Task: estimate the optB88-vdW//rev-vdW-DF2 result for Rh(acac)(CO)2* = Rh(acac)(CO)* + CO* on Al-covered Rh(111), 11.4 Al per nm² (1.57 nm² cell, acac: acetylacetonate) (remark: the same calculation in rev-vdW-DF2 missed its lab check on clean surfaces' barriers; the layer has a lower arrangement that the search missed; the surface itself rearranges; the search may have missed a lower arrangement of the layer).
Answer: energy of the transition state relative to the gas-phase reactant -3.63 eV

Q: What does r2SCAN+rVV10//rev-vdW-DF2 give for the reaction AlH3(N(CH3)3)* → AlH3* + N(CH3)3* on Ru(0001) precovered with 9.8 O per nm² (supercell area of 1.02 nm²) (remark: the same calculation in rev-vdW-DF2 missed its lab check on clean surfaces' barriers; the barrier may be too high, as the path starts above the reactants' lowest state; any barrier to entering the layer is left out)?
A: The energy of the transition state relative to the gas-phase reactant is -2.52 eV.

Q: What does r2SCAN+rVV10//rev-vdW-DF2 give for *H2O2 → *OOH + *H on PF3*-precovered Mo(110), 3.6 PF3* nm⁻² (supercell area of 1.12 nm²) (remark: the same calculation in rev-vdW-DF2 missed its lab check on clean surfaces' barriers; only an estimate, as no saddle converged; a reactant or product has no intact minimum)?
A: The energy of the transition state relative to the gas-phase reactant is -1.03 eV.

Task: estimate the RPBE//rev-vdW-DF2 result for CH3CH(CH3)OH(ads) → CH3CH(CH3)O(ads) + H(ads) on Me-amd-precovered (2.5 nm⁻²) Ir(111) (1.61 nm² cell, Me-amd: N,N'-dimethylacetamidinate) (remark: any barrier to entering the layer is left out).
Answer: energy of the transition state relative to the gas-phase reactant 1.43 eV